rev-vdW-DF2 predicts that B–H bond cleavage in adsorbed BH on Cu(111), leaving B* and H* has a boron-hydrogen distance in the activated complex (bond being broken) of 1.91 Å, a rigid-slab imaginary frequency at the first-order saddle point, given as a positive number of 594 cm^-1, a net adsorbate charge at the transition state from Bader analysis of -0.24 e and a ΔZPE‡ (forward) of -0.09 eV. LDA gives a 5-layer stack of BN in Ab Bc Ca Bc Cb stacking (stacking notation starts at the bottom, capitals mark anions) (remark: not checked against measurements) a theoretical energy band gap of 4.00 eV. transition-state theory on optB88-vdW//r²SCAN+rVV10 predicts that trimethylgallium adsorbed on a full inhibitor layer of (dimethylamino)trimethylsilane (bound by SiMe3(NMe2) + H* → SiC3H9* + C2H7N; 2.7 per nm²), less one molecule per cell, on amorphous Al2O3 surface with an OH density of 7.2 nm⁻² (cell footprint 1.11 nm², gas pressure set to 10 Pa) (remark: not checked against measurements; one patch of a glass that a learned potential made; the slab has a lower form; with estimated vibrations) has a log10(equilibrium coverage) of the molecularly adsorbed species at 250 °C, as a fraction of sites and with reactions neglected of -2.9. rev-vdW-DF2 gives AlFI2(ads) on Al3Ti(110) with Al termination (remark: this method missed its lab check on binding energies) a harmonic Gibbs free energy of adsorption at 10 Pa and 200 °C of -1.02 eV, a harmonic Gibbs free energy of adsorption at 10 Pa and 300 °C of -0.75 eV and a harmonic Gibbs free energy of adsorption at 10 Pa and 400 °C of -0.48 eV. scalar-relativistic r²SCAN predicts that the isolated neutral Co–Ta diatomic system (spin treatment: unrestricted, state: lowest found) has a net number of unpaired electrons at 0.3 Å of 4, a net number of unpaired electrons at 0.35 Å of 4, a net number of unpaired electrons at 0.4 Å of 4, a net number of unpaired electrons at 0.45 Å of 4, a net number of unpaired electrons at 0.5 Å of 4 and a net number of unpaired electrons at 0.6 Å of 4. r²SCAN+rVV10 predicts that a surface Ru atom (bonded to 6 Al and 4 Ru, and to 2 Cl and Mo of the adsorbate; 0.4 Å above the adsorbate-free surface's top heavy atom) beside intact adsorbed MoOCl4 on bare (110) face of RuAl (adsorbed at an areal density of 1.00/nm²) (remark: at best metastable, as a reacted form is lower) has a minimum bond distance r_min(Ru–Al) of 2.59 Å, a longest Ru-Al bond distance of 2.84 Å, a shortest Ru–Ru bond of 2.91 Å, a longest Ru–Ru bond length of 3.25 Å, a length of the Ru-Cl bond to the adsorbed species of 2.49 Å and a length of the Ru-Mo bond to the adsorbed species of 2.78 Å. transition-state theory on r²SCAN+rVV10 gives Mo(CO)6 adsorbed on a full inhibitor layer of CF3COOH (bound by CF3COOH + NH2* → C2O2F3* + NH3; 3.4 per nm²), less one molecule per cell, on amorphous Si3N4 with 4.3 NH2 and 4.3 NH per nm² (1.16 nm² cell, gas at 10 Pa) (remark: not checked against measurements; one patch of a glass that a learned potential made; the slab has a lower form; with estimated vibrations) a log10(equilibrium coverage) of the molecularly adsorbed species at 250 °C, as a fraction of sites and with reactions neglected of -6.7. r2SCAN predicts that N on O's site next to a vacancy of O in hexagonal La2O3 (P-3m1) (charge -1, on the O site with 6 La at 2.73 Å and the O site with 4 La at 2.37 to 2.45 Å) (remark: such values missed their lab check) has a mean initial-state O 1s binding energy shift of 2 atoms at 3.2 Å from the defect centre, relative to the pristine crystal of -0.11 eV, an O 1s binding energy shift relative to defect-free bulk in the initial-state approximation (single atom 3.3 Å from the defect centre) of -0.13 eV, a mean initial-state O 1s binding energy shift of 2 atoms at 3.6 Å from the defect centre, relative to the pristine crystal of -0.11 eV, a mean initial-state O 1s binding energy shift of 2 atoms at 3.8 Å from the defect centre, relative to the pristine crystal of -0.08 eV and an O 1s binding energy shift relative to defect-free bulk in the initial-state approximation (single atom 4.5 Å from the defect centre) of -0.12 eV. r2SCAN predicts that aluminum on the Ni sublattice at the Σ3 (111)[1-10] symmetric tilt grain boundary in NiAl with the CsCl structure (solute coverage of 7.04 nm⁻²) has a closest Al-Ni approach of 2.37 Å, a smallest distance between two Al atoms of 2.69 Å, a Bader charge on the aluminum solute of 1.70 e and a Δδn (normal expansion, relative to clean GB) of 0.54 Å. PBE0-D3(BJ)//ωB97X-D3(BJ) gives the gas-phase ion-pair formation e⁻ + EtCOOH → CH3CHC(O)OH⁺ + H⁻ + e⁻ (parent molecule: propionic acid) (remark: not checked against measurements) a thermodynamic threshold energy at 0 K of 11.69 eV. PBEsol on r²SCAN geometries predicts that a single Cu impurity in porous organosilicate glass (SiCOH) with methyl groups numbering two-thirds of the Si atoms (in charge state -1, EF = (E_VBM + E_CBM)/2, averaged over the most favourable site per cell) (remark: not checked against measurements; the glass is a bond-switching model) has a solution energy referenced to bulk Cu of 4.11 eV and a solution energy relative to a free copper atom of 0.03 eV. harmonic transition-state theory on RPBE//rev-vdW-DF2 gives the reaction Cu(CH3N(CH3)CH2CH(CH2)O)(dmap)* → Cu(dmap)* + CH3N(CH3)CH2CH(CH2)O* on Al-terminated θ-CuAl2(001) (dmap: 1-dimethylamino-2-propoxide) (remark: the surface itself rearranges; the barrier may be too low, as DFT didn't follow the whole path) a log₁₀(k_−1/s⁻¹), reverse step, per site with θ = 1 for each reacting adsorbate, T = 300 °C of 0.3. PBE0-D3(BJ)//ωB97X-D3(BJ) gives the dissociative (e,2e) ionization of gas-phase PtCl2(CO)2 to CO⁺ and neutral PtCl2(CO) (remark: not checked against measurements) a thermodynamic threshold energy at 0 K of 15.89 eV. ωB97X-D3(BJ) gives gaseous SiEt(OMe)3⁺ (doublet, cation of: ethyltrimethoxysilane) a center–ligand internuclear distance R(Si–C) of 2.160 Å, a center–ligand internuclear distance R(Si–O) of 1.587 Å, a smallest carbon–silicon–oxygen angle of 100 °, a largest ∠C–Si–O of 101 ° and an oxygen–silicon–oxygen angle of 117 °. r2SCAN gives Bi on Si's site next to interstitial N in diamond cubic Si (Fd-3m) (charge +1, Cs symmetry, local vibrational mode: the 2nd highest of 3) a harmonic ¹⁴N → ¹⁵N isotope shift for the defect N atom of -18.3 cm^-1. HSE06 ΔSCF on r²SCAN geometries gives B(C)-F(i) in 4H-SiC (P6_3mc, hexagonal) (4H polytype, charge 0, on the C site with 4 Si at 1.89 Å, atom: Si with 1 F at 1.63 Å and 3 C at 1.83 to 1.85 Å, 1.6 Å from the defect) (remark: such values missed their lab check; the frozen core may make Si's shifts 10 to 20% too large) a Si 2p binding energy shift with respect to the corresponding site in the pristine bulk of 1.03 eV and a ΔEB(Si 2p) relative to the perfect-crystal Si site average of 1.02 eV.